Q: What does r2SCAN+rVV10 give for a top Al atom (originally bonded to 5 F) carrying 3 NMe2 (the surface has 3 F fewer) on α-AlF3(11-20) (in-plane supercell area: 1.39 nm2) (remark: a state may be metastable)?
A: The Al Bader charge is 2.54 e, the overall QTAIM (Bader) charge of the ligands is -2.36 e, the outward movement of the Al atom is 0.93 Å, the shortest bond distance from the Al atom to the surface is 1.88 Å and the number of bonds still linking the Al atom to the surface is 2.